Simulation summary

At the MS-B86bl level, Mg3MoN4 in Pmn21, orthorhombic (+0.75% biaxial strain in the (010) plane) (remark: doubtful) shows a hole mass (harmonic mean over directions) of 1.769 m_e.